First-principles data

r²SCAN run on potarite (PdHg) in P4/mmm finished: density of electronic states g(E) within roughly 0.4 eV on either side of the Fermi level = 0.284 states/eV per atom
HSE12 run on Nb3Mo2 in I4/mmm, neutral vacant niobium site (14-fold site), 25-atom cell finished: density of electronic states g(E) within roughly 0.4 eV on either side of the Fermi level = 0.655 states/eV per atom
GGA-PBEsol run on Au7ZnIn2Sb2 in Fmmm, Cu substituting for Au (6-fold site), 1 in 14 (remark: doubtful: it relaxed to a cell whose proportions differ from the given one's by over 8%) finished: substitutional energy = 0.5 eV
r²SCAN run on Rh3Ga, thin film exposing the (111) face, about 13 Å thick finished: work function = 5.0 eV
GGA-PBEsol run on Pt5Ag in P4/mmm, neutral Pt vacancy (site 1 of 3), 24-atom cell, Pt-rich finished: formation energy E_f = 0.7 eV
r²SCAN run on VPd2Ag in Cmmm finished: atomic volume = 15 Å³ per atom
EAM (force field) run on CoNi2Cu in I4/mmm finished: lowest zone-center optical phonon frequency (negative if imaginary) = 195.6 cm-1
HSE06 run on Ti5WGe2Si2(0 1 0) surface in Cmmm, 6.5 Å film finished: computed E_gap = 0.0 eV
GGA-PBEsol run on Ti6CSb in R-3, As substituting for Sb, 1 in 4 finished: density of electronic states g(E) within roughly 0.4 eV on either side of the Fermi level = 0.861 states/eV per atom
HSE06 run on Mg2C3 (magnesium sesquicarbide) in Pnnm, (0 0 1) face, 5.6 Å film finished: electron affinity χ = 2.3 eV
GGA-PBEsol run on Cs4Cl3F in Pm-3m finished: E_f = -2.1 eV per atom
HSE06 run on TaNbIn(1 0 0) surface in I4mm, 6.9 Å film finished: work function = 3.5 eV